crystal & system & method & isotropic surface stress f (tensile positive) [N/m] \\
\hline
D019 Mg$_3$Sn & (10-11) surface, terminated by MgSn over 2 Mg & DFT-r2SCAN & 0.8 \\